DFT results

Formula; Functional; Remark; Adsorption energy (negative if bound) [eV]; Formation energy (against Al(s), CH4(g), HI(g) and H2(g)) [eV]
Al(CH₃)₂I adsorbed on the Al-terminated Al₃Ti(110) surface; r2SCAN+rVV10//rev-vdW-DF2; "the same calculation in rev-vdW-DF2 missed its lab check; an adsorbate has partly split; some starts fell apart, so it may be short-lived"; -1.37; -1.04